Calculated properties

Task: estimate the PET-OMat-S (machine-learned potential) result for MgGeN2 (I-42d).
Answer: GH 80.59 GPa, E_Hill 203.7 GPa, elastic stiffness c11 233.2 GPa, elastic stiffness c12 86.03 GPa, elastic stiffness c13 121.8 GPa and elastic stiffness c33 170.3 GPa

Task: estimate the PET-OMat-S (machine-learned potential) result for ZrV5Sn2 (P-4m2).
Answer: GH 38.67 GPa, E_Hill 105.0 GPa, elastic stiffness c11 204.1 GPa, elastic stiffness c12 65.05 GPa, elastic stiffness c13 86.88 GPa and elastic stiffness c33 223.8 GPa

Task: estimate the PET-OMat-S (machine-learned potential) result for NbVCu8 (Cmmm).
Answer: GH 50.19 GPa, E_Hill 135.2 GPa, Poisson's ratio (Voigt–Reuss–Hill average) 0.347, longitudinal acoustic velocity (polycrystalline average) 5.006 km/s, aggregate shear-wave velocity VS 2.424 km/s and θD from the mean sound velocity 347.8 K

Task: estimate the PET-OMAD-S (machine-learned potential) result for SrCa3Rh (Pm-3m).
Answer: GH 18.16 GPa, E_Hill 44.39 GPa, elastic stiffness c11 63.87 GPa, elastic stiffness c12 8.04 GPa, elastic stiffness c44 13.52 GPa and Poisson's ratio (Voigt–Reuss–Hill average) 0.222

Task: estimate the SevenNet-0 (machine-learned potential) result for ordered TaAs0.5P0.5 (Imm2).
Answer: GH 59.57 GPa, E_Hill 160.6 GPa, Poisson's ratio (Voigt–Reuss–Hill average) 0.348, longitudinal acoustic velocity (polycrystalline average) 4.714 km/s, aggregate shear-wave velocity VS 2.276 km/s and θD from the mean sound velocity 296.9 K

Task: estimate the PET-OMAD-S (machine-learned potential) result for β-Ti3Au (Pm-3n).
Answer: GH 75.35 GPa, E_Hill 190.6 GPa, elastic stiffness c11 240.5 GPa, elastic stiffness c12 82.31 GPa, elastic stiffness c44 72.93 GPa and Poisson's ratio (Voigt–Reuss–Hill average) 0.265

Task: estimate the MACE-MPA-0 (machine-learned potential) result for Pt2AuIn (P4/mmm).
Answer: GH 46.20 GPa, E_Hill 127.1 GPa, elastic stiffness c11 223.1 GPa, elastic stiffness c12 143.0 GPa, elastic stiffness c13 148.6 GPa and elastic stiffness c33 202.5 GPa

Q: What does PET-MAD-S 1.6+D3(BJ) (machine-learned potential) give for LiGaSe2 (P-4m2)?
A: The GH is 20.21 GPa, the E_Hill is 52.30 GPa, the elastic stiffness c11 is 92.91 GPa, the elastic stiffness c12 is 10.97 GPa, the elastic stiffness c13 is 28.72 GPa and the elastic stiffness c33 is 59.78 GPa.

Q: What does PET-OMat-S (machine-learned potential) give for ScPtZn (I4mm)?
A: The GH is 43.76 GPa, the E_Hill is 116.6 GPa, the elastic stiffness c11 is 145.8 GPa, the elastic stiffness c12 is 110.4 GPa, the elastic stiffness c13 is 82.44 GPa and the elastic stiffness c33 is 199.7 GPa.

Task: estimate the PET-OMat-S (machine-learned potential) result for Ag2SnSSe2 (Cmc2_1).
Answer: GH 12.20 GPa, E_Hill 33.37 GPa, Poisson's ratio (Voigt–Reuss–Hill average) 0.368, longitudinal acoustic velocity (polycrystalline average) 3.319 km/s, aggregate shear-wave velocity VS 1.516 km/s and θD from the mean sound velocity 168.9 K

Q: What does MACE-MPA-0 (machine-learned potential) give for Zn2HfO4 (Cmmm)?
A: The GH is 50.63 GPa, the E_Hill is 137.2 GPa, the Poisson's ratio (Voigt–Reuss–Hill average) is 0.355, the longitudinal acoustic velocity (polycrystalline average) is 5.589 km/s, the aggregate shear-wave velocity VS is 2.647 km/s and the θD from the mean sound velocity is 384.6 K.

Task: estimate the PET-MAD-S 1.6 (machine-learned potential) result for HfTaTi2N4 (Pmm2).
Answer: GH 193.4 GPa, E_Hill 456.7 GPa, Poisson's ratio (Voigt–Reuss–Hill average) 0.180, longitudinal acoustic velocity (polycrystalline average) 6.921 km/s, aggregate shear-wave velocity VS 4.322 km/s and θD from the mean sound velocity 652.7 K

Task: estimate the PET-MAD-S 1.6 (machine-learned potential) result for In5Ga2P3Bi4 (R3m).
Answer: GH 18.70 GPa, E_Hill 49.21 GPa, elastic stiffness c11 65.59 GPa, elastic stiffness c12 30.81 GPa, elastic stiffness c13 31.21 GPa and elastic stiffness c33 85.29 GPa

Q: What does PET-OMAD-S (machine-learned potential) give for K4CdP2 (R-3m)?
A: The GH is 7.82 GPa, the E_Hill is 20.24 GPa, the elastic stiffness c11 is 29.06 GPa, the elastic stiffness c12 is 9.83 GPa, the elastic stiffness c13 is 7.82 GPa and the elastic stiffness c33 is 39.38 GPa.

Q: What does PET-MAD-S 1.6 (machine-learned potential) give for ZrNbCGa (P-3m1)?
A: The GH is 99.62 GPa, the E_Hill is 245.6 GPa, the elastic stiffness c11 is 267.4 GPa, the elastic stiffness c12 is 80.50 GPa, the elastic stiffness c13 is 103.2 GPa and the elastic stiffness c33 is 269.7 GPa.

Task: estimate the SOGGA result for Al4PAs2Sb (R3m).
Answer: GH 36.06 GPa, E_Hill 92.41 GPa, elastic stiffness c11 125.0 GPa, elastic stiffness c12 45.58 GPa and elastic stiffness c13 39.07 GPa

Q: What does PBEsol give for In3AlO6 (P-6m2)?
A: The GH is 62.32 GPa, the E_Hill is 167.1 GPa, the elastic stiffness c11 is 261.1 GPa, the elastic stiffness c12 is 165.8 GPa and the elastic stiffness c13 is 117.1 GPa.

Task: estimate the PBEsol result for ScAgTiS4 (Imma).
Answer: GH 24.84 GPa, E_Hill 67.80 GPa, Poisson's ratio (Voigt–Reuss–Hill average) 0.365, longitudinal acoustic velocity (polycrystalline average) 5.457 km/s, aggregate shear-wave velocity VS 2.516 km/s and θD from the mean sound velocity 311.5 K

Q: What does rVV10 give for In4Se3S (Pm)?
A: The GH is 13.09 GPa, the E_Hill is 34.04 GPa, the maximum phonon frequency at Γ (simulation cell) is 254.7 1/cm, the InS–InSe mixing energy (R-3m endmembers as reference) is 3.165 meV atom⁻¹ and the Poisson's ratio (Voigt–Reuss–Hill average) is 0.300.

Task: estimate the MACE-MPA-0 (machine-learned potential) result for SmLa2O4Br (P4/mmm).
Answer: GH 18.77 GPa, E_Hill 50.52 GPa, elastic stiffness c11 151.3 GPa, elastic stiffness c12 51.43 GPa, elastic stiffness c13 16.62 GPa and elastic stiffness c33 68.89 GPa

Q: What does PET-OMat-S (machine-learned potential) give for Ti3Pt2NiGa3 (P-62m)?
A: The GH is 68.15 GPa, the E_Hill is 176.8 GPa, the elastic stiffness c11 is 253.1 GPa, the elastic stiffness c12 is 107.3 GPa, the elastic stiffness c13 is 118.3 GPa and the elastic stiffness c33 is 154.4 GPa.

Task: estimate the PET-MAD-S 1.6+D3(BJ) (machine-learned potential) result for ScHAt2 (P6_3/mmc).
Answer: GH 18.91 GPa, E_Hill 47.40 GPa, elastic stiffness c11 87.47 GPa, elastic stiffness c12 26.52 GPa, elastic stiffness c13 9.04 GPa and elastic stiffness c33 45.38 GPa

Task: estimate the PET-OMat-S (machine-learned potential) result for NbCr2Si (Ama2).
Answer: GH 104.9 GPa, E_Hill 269.1 GPa, Poisson's ratio (Voigt–Reuss–Hill average) 0.282, longitudinal acoustic velocity (polycrystalline average) 7.035 km/s, aggregate shear-wave velocity VS 3.875 km/s and θD from the mean sound velocity 541.8 K

Q: What does MACE-MPA-0 (machine-learned potential) give for Pt2RhAl (P4/mmm)?
A: The GH is 93.75 GPa, the E_Hill is 247.0 GPa, the elastic stiffness c11 is 315.1 GPa, the elastic stiffness c12 is 198.6 GPa, the elastic stiffness c13 is 180.3 GPa and the elastic stiffness c33 is 285.1 GPa.

Task: estimate the PET-OMat-S (machine-learned potential) result for Au3GaSb2 (I4/mmm).
Answer: GH 8.00 GPa, E_Hill 23.07 GPa, elastic stiffness c11 80.40 GPa, elastic stiffness c12 75.56 GPa, elastic stiffness c13 48.45 GPa and elastic stiffness c33 94.39 GPa

Task: estimate the rigid-ion Morse (force field) result for Ba4CaO5 (I4/m).
Answer: GH 32.76 GPa, E_Hill 83.74 GPa, elastic stiffness c11 131.6 GPa, elastic stiffness c12 38.31 GPa, elastic stiffness c13 20.70 GPa and elastic stiffness c33 143.7 GPa

Task: estimate the PET-OMat-S+D3(BJ) (machine-learned potential) result for Ag2HgO4 (I4_1/a).
Answer: GH 30.04 GPa, E_Hill 81.84 GPa, elastic stiffness c11 146.0 GPa, elastic stiffness c12 78.87 GPa, elastic stiffness c13 70.83 GPa and elastic stiffness c33 158.5 GPa

Task: estimate the PET-OMAD-S (machine-learned potential) result for Ba3STe2 (P-3m1).
Answer: GH 18.75 GPa, E_Hill 47.52 GPa, elastic stiffness c11 56.59 GPa, elastic stiffness c12 18.95 GPa, elastic stiffness c13 25.72 GPa and elastic stiffness c33 52.03 GPa

Q: What does SevenNet-l3i5 (machine-learned potential) give for BaPdGa (P-6m2)?
A: The GH is 9.56 GPa, the E_Hill is 26.75 GPa, the elastic stiffness c11 is 63.68 GPa, the elastic stiffness c12 is 52.34 GPa, the elastic stiffness c13 is 31.41 GPa and the elastic stiffness c33 is 49.74 GPa.

Task: estimate the PET-MAD-S 1.6 (machine-learned potential) result for Al3B2NP4 (R3m).
Answer: GH 81.59 GPa, E_Hill 198.8 GPa, elastic stiffness c11 213.6 GPa, elastic stiffness c12 47.25 GPa, elastic stiffness c13 60.64 GPa and elastic stiffness c33 313.6 GPa

Task: estimate the SevenNet-l3i5 (machine-learned potential) result for CdHg6Se5Te2 (R3m).
Answer: GH 12.27 GPa, E_Hill 33.33 GPa, elastic stiffness c11 60.27 GPa, elastic stiffness c12 31.48 GPa, elastic stiffness c13 26.74 GPa and elastic stiffness c33 61.75 GPa

Task: estimate the PBEsol result for NaFe2IO6 (R3).
Answer: GH 25.09 GPa, E_Hill 67.56 GPa, elastic stiffness c11 159.3 GPa, elastic stiffness c12 88.67 GPa and elastic stiffness c13 28.30 GPa